Simulation summary

Calculations on an O atom (bonded to 3 In and 1 Ga; 3.08 Å from the defect) at an O vacancy (charge 0; the missing O was bonded to 1 In, 1 Ga and 1 Zn; nearest metals Ga at 1.8 Å, In at 2.1 Å, Zn at 2.4 Å, Ga at 2.8 Å and Ga at 3.2 Å) in glassy InGaZnO$_{4}$ with HSE06 on r2SCAN geometries (remark: such values missed their lab check; a learned potential made the glass; it may ionize in a larger cell) yield a ¹⁷O C_Q of -1.18 MHz.

Calculations on an O atom (bonded to 1 In and 2 Ga; 1.80 Å from the defect) at interstitial H (charge +1; as a hydroxyl; nearest metals In at 2.6 Å, Ga at 2.6 Å, In at 2.6 Å, Ga at 2.6 Å and In at 2.9 Å) in amorphous multicomponent oxide with In, Ga and Zn cations in a mole ratio of 2:1:1 with HSE06 on r2SCAN geometries (remark: such values missed their lab check; a learned potential made the glass; includes a lasting rearrangement of the glass) yield a ¹⁷O C_Q of 4.60 MHz.

Calculations on an O atom (bonded to 1 Ga and 3 Zn; 3.40 Å from the defect) at interstitial H (charge +1; as a hydroxyl; nearest metals Zn at 2.4 Å, Zn at 2.4 Å, Zn at 2.6 Å, Zn at 2.8 Å and Zn at 2.8 Å) in amorphous Ga-Zn oxide (Ga:Zn = 1:5) with r2SCAN (remark: such values missed their lab check; a learned potential made the glass; includes a lasting rearrangement of the glass) yield a ¹⁷O C_Q of 1.92 MHz and a quadrupolar asymmetry parameter η$_{Q}$ of 0.74.